Task: estimate the optB88-vdW//r2SCAN+rVV10 result for the reaction O-H* + MoO2(acac)2 → O-MoO2(acac)* + Hacac (MoO2(acac)2 = bis(acetylacetonato)dioxomolybdenum) on a-TiO2 (4.1 OH/nm²) (1.46 nm² supercell) (remark: not checked against measurements; one patch of a glass that a learned potential made).
Answer: reaction energy (from the separated reactants to the adsorbed products) -1.81 eV, reaction energy (from the separated reactants to the separated products) -0.77 eV, reaction energy (from the separated reactants to the separated products, with the surface annealed) -1.33 eV and desorption energy of the gaseous product 1.04 eV

Q: What does LAK on r2SCAN geometries give for a Zn atom (bonded to 4 O; 3.66 Å from the defect) at an O vacancy holding two H (charge +2; as one H on metal and a hydroxyl; the missing O was bonded to 1 In, 1 Ga and 2 Zn; nearest metals Ga at 1.9 Å, Zn at 2.0 Å, Zn at 2.2 Å, In at 3.1 Å and Ga at 3.5 Å) in amorphous indium gallium zinc oxide with an atomic ratio of In:Ga:Zn = 1:3:6 (remark: such values missed their lab check; a learned potential made the glass)?
A: The quadrupole coupling C_Q of ⁶⁷Zn is 38.3 MHz.

Q: What does r2SCAN meta-GGA give for an O atom (bonded to 3 Ga; 3.45 Å from the defect) at interstitial H (charge -1; as a hydroxyl; nearest metals Ga at 2.5 Å, Ga at 2.6 Å, Ga at 2.6 Å, Ga at 2.7 Å and Ga at 3.0 Å) in am-Ga2O3 (remark: such values missed their lab check; a learned potential made the glass; metals trap two of the electrons, and in HSE06 such forms are almost never as stable as charge +1)?
A: The quadrupole coupling C_Q of ¹⁷O is 6.10 MHz and the field-gradient asymmetry η is 0.21.

Q: What does PBEsol ΔSCF on r2SCAN+rVV10 geometries give for a C atom (in C2H6HfO2; bonded to 3 H and O; C-O 1.40 Å) of the adsorbed product of the step O-H* + O-Hf(OMe)3* → (O)2Hf(OMe)2* + MeOH (earlier: Hf(OMe)4 monomer binds at O-H and loses OMe as MeOH) on hydroxylated (-111) face of monoclinic-phase HfO2 bearing 2.3 terminal and 2.3 bridging OH groups per square nanometer (adsorbate coverage of 0.76 per nm²) (remark: its lab check passed, but had no case like this; the product may have lower forms)?
A: The core-level C 1s binding energy (from the vacuum level of the adsorbate-free surface, calibrated to one measured line) is 291.74 eV.

Q: What does LAK on r2SCAN geometries give for a Ga atom (bonded to 4 O at 1.83 to 1.88 Å) in a-InGaZnO4 cooled at a rate of 270 × 10¹² K/s (quenched sample no. 3, free of defects) (remark: such values missed their lab check; a learned potential made the glass)?
A: The quadrupole coupling C_Q of ⁷¹Ga is 14.2 MHz.

Task: estimate the rev-vdW-DF2 result for Al(CH3)2F surface species on an Al3Ti(110) slab with aluminum termination (remark: this method missed its lab check on binding energies; some starts fell apart, so it may be short-lived).
Answer: harmonic free energy of adsorption at 10 Pa (200 °C) 0.00 eV, harmonic free energy of adsorption at 10 Pa (300 °C) 0.27 eV and harmonic free energy of adsorption at 10 Pa (400 °C) 0.54 eV

Task: estimate the DFT-LDA result for Y-doped layered hexagonal Ga0.75Sc0.25N (8.33% of cation sites, layers held flat) (no applied stress, one SQS realization with cell contents Ga32Sc12Y4N48) (remark: not checked against measurements).
Answer: energy relative to the wurtzite phase 200.9 meV per formula unit

Task: estimate the r2SCAN+SOC + Boltzmann transport with a constant mean free path result for antiperovskite CTlY3 (r²SCAN geometry) (remark: the same calculation in r2SCAN missed its lab check; its Fermi surface is small, so slight doping could change this greatly).
Answer: ordinary weak-field Hall coefficient at 295 K (negative if electron-like) -174 ×10⁻¹⁰ m³/C

Task: estimate the r2SCAN ΔSCF result for Ge on Si's site next to interstitial H in diamond cubic Si (Fd-3m) (charge -1, atom: Si with 1 H at 1.64 Å, 3 Si at 2.34 Å and 1 Ge at 2.58 Å, 1.6 Å from the defect) (remark: such values missed their lab check; one k-point can split like atoms by about 0.3 eV; the frozen core may make Si's shifts 10 to 20% too large; it gave Si-H's shift the wrong sign).
Answer: core-level Si 2p binding-energy shift (relative to the perfect crystal) -0.46 eV

Q: What does r2SCAN+rVV10 give for wz-ZnO with a cation-site Be concentration of 8.33% ((0001) film, ε_xx = ε_yy = 0%, single SQS cell (Zn44Be4O48))?
A: The mean Born effective charge of Zn (perpendicular to c) is 2.07 e, the mean Born effective charge of Zn (along c) is 2.12 e, the mean Born effective charge of Be (perpendicular to c) is 1.96 e, the mean Born effective charge of Be (along c) is 1.99 e, the mean Born effective charge of O (perpendicular to c) is -2.06 e and the mean Born effective charge of O (along c) is -2.11 e.

Task: estimate the detailed balance with unit sticking on r2SCAN+rVV10//rev-vdW-DF2 result for Al(iPr-amd)(CH3)2 adsorbed on Al-terminated θ-CuAl2(001) (iPr-amd: N,N'-diisopropylacetamidinate) (remark: the same calculation in rev-vdW-DF2 missed its lab check on binding energies).
Answer: log10 of the desorption rate constant in s⁻¹ (200 °C) 10.3, log10 of the desorption rate constant in s⁻¹ (300 °C) 12.4 and log10 of the desorption rate constant in s⁻¹ (400 °C) 13.8

Task: estimate the r2SCAN meta-GGA result for the ISF lying in the (111) plane of cubic Ag (Fm-3m) (3% compressive strain normal to the plane, including the work done against the constant normal stress) (remark: rough).
Answer: expansion normal to the fault 0.02 Å

Q: What does r2SCAN ΔSCF on r2SCAN+rVV10 geometries give for a C atom (bonded to H, 2 C and Mg, and to Rh of the surface) of intact adsorbed MgCp2 on uncovered (111) face of rhodium (adsorbate coverage of 1.01 per nm²) (remark: not checked against measurements; partly dissociated, with a bond stretched by over 18%; at best metastable, as a reacted form is lower)?
A: The core-level C 1s binding-energy shift (relative to C bonded to H, 2 C and Mg in gaseous MgCp2, after adding the adsorbate-free surface's work function) is -0.78 eV, the initial-state part of the C 1s shift (relative to C bonded to H, 2 C and Mg in gaseous MgCp2, after adding the adsorbate-free surface's work function) is 1.75 eV and the final-state (screening) part of the C 1s shift (relative to C bonded to H, 2 C and Mg in gaseous MgCp2, after adding the adsorbate-free surface's work function) is -2.53 eV.

Task: estimate the ωB97M-V/SMD//B3LYP-D4 with 12 explicit outer waters and a learned potential's vibrations result for the aqueous conversion of [TeF(OH)3(H2O)] (square pyramidal, singlet) to [TeF(OH)3(H2O)2] (octahedral, singlet) (any H2O consumed or released counted as liquid water) (remark: not checked against measurements; unsure by about 10 kJ/mol).
Answer: standard Gibbs energy change at 25 °C 21.0 kJ/mol

Task: estimate the ωB97M-V//r2SCAN+rVV10 result for BCl3 on (2×1) Si0.5Ge0.5(100) with the dimer dangling bonds saturated by chlorine, one Cl per dimer atom (molecular adsorption, coverage 0.82 nm⁻²) (remark: not checked against measurements; one random arrangement of the alloy).
Answer: adsorption energy (negative if bound) -0.29 eV

Q: What does ωB97M-V/SMD//B3LYP-D4 with 12 explicit outer waters give for the aqueous equilibrium [Al(C6H4O2)(H2O)4]⁺ ⇌ [Al(C6H4O2)(OH)(H2O)3] + H⁺ (ligand, in any protonation state: catecholate) (remark: this method missed its lab check; the method's mean absolute error on like measurements is 1.6 log units)?
A: The pKa at 25 °C is 4.8 and the standard Gibbs energy of reaction at 25 °C is 27.4 kJ/mol.

Q: What does transition-state theory on HSE06-D3(BJ)//r2SCAN+rVV10 give for the reaction O-H* + MoCl5 → O-MoCl4* + HCl at a full inhibitor layer of iodoethane (bound by EtI + H* → C2H5* + HI; 4.5 per nm²) on a-Al2O3 (7.2 OH/nm²) (1.11 nm² supercell, gas pressure 10 Pa) (remark: not checked against measurements; from a constrained structure, not a true saddle; one patch of a glass that a learned potential made; the slab has a lower form; with estimated vibrations)?
A: The Arrhenius activation energy of the reaction from the adsorbed state (400 °C) is 1.56 eV, the log10 of the rate constant of the reaction from the adsorbed state in s⁻¹ (400 °C) is 1.5 and the log10 of the reaction probability per collision (400 °C) is -9.0.

Q: What does binary-encounter-Bethe (BEB) theory on Hartree-Fock orbitals with an ωB97M-V threshold give for gaseous ZnCl2(AsH3) (name: (arsine)dichlorozinc) (remark: not checked against measurements)?
A: The total electron-impact ionization cross section at 12 eV is 0.275 Å², the total electron-impact ionization cross section at 15 eV is 2.01 Å², the total electron-impact ionization cross section at 20 eV is 5.41 Å², the total electron-impact ionization cross section at 30 eV is 9.72 Å², the total electron-impact ionization cross section at 50 eV is 13.1 Å² and the total electron-impact ionization cross section at 70 eV is 13.7 Å².

Q: What does RPBE//rev-vdW-DF2 give for CCHO* + O* → CCO* + OH* on Mo(321) (remark: not checked against measurements)?
A: The reaction energy (each species adsorbed separately) is 0.56 eV.

Task: estimate the a collision-limit estimate on ωB97M-V//PBE0-D3(BJ) result for the gas-phase reaction GaF3(NH3) → GaF3 + NH3 (remark: not checked against measurements).
Answer: log10 of an upper bound on the high-pressure rate constant in s⁻¹ (200 °C) 0.4, log10 of an upper bound on the high-pressure rate constant in s⁻¹ (300 °C) 3.3 and log10 of an upper bound on the high-pressure rate constant in s⁻¹ (400 °C) 5.3

Task: estimate the r2SCAN+rVV10 result for Hf(NEtMe)4 adsorbed on α-quartz SiO2(0001) with 9.7 geminal silanols per nm² (coverage 0.70 per nm², reacted: HfC12H33N4 (with H from the surface, on O), 1 C-H bond opened and 1 N-H bond formed) (remark: this method missed its lab check; other products may be lower).
Answer: reactive adsorption energy from the gas (negative if exothermic) -2.04 eV

Task: estimate the r2SCAN meta-GGA result for the recoil ejection of WCl from the surface of initially bare W(110), then modified (added Cl: 4.7 per nm²) (kick along the outward normal to the group WCl as a whole with ligands that it shared with its neighbours, which has 10 W-W, 1 W-Cl and 2 Cl-W bonds to the surface and whose W lies 1.83 Å below the highest atom, 0.85 nm² cell at 0 K).
Answer: mean Bader charge of the Cl bonded to it (before the kick) -0.59 e and mean Bader charge of the W bonded to it (before the kick) 0.11 e

Q: What does RPBE//rev-vdW-DF2 give for the O-transfer step from adsorbed HCHO to the Ni(111) surface, HCHO* → CH2* + O*?
A: The activation barrier from the adsorbed reactant is 0.95 eV and the energy of the transition state relative to the gas-phase reactant is 0.72 eV.

Task: estimate the r2SCAN+rVV10 on rescaled rev-vdW-DF2 geometries result for subsurface hydrogen occupying an interstitial position in Si-terminated C54-type TiSi2(111) (axes a < b < c, 1.5 H atoms/nm², most stable site 2.15 to 4.3 Å deep) (remark: the same calculation in rev-vdW-DF2 missed its lab check on pure metals; the clean surface is partly reconstructed).
Answer: absorption energy (H taken from gaseous ½ H2, negative if exothermic) 0.58 eV and energy relative to H on the surface 0.90 eV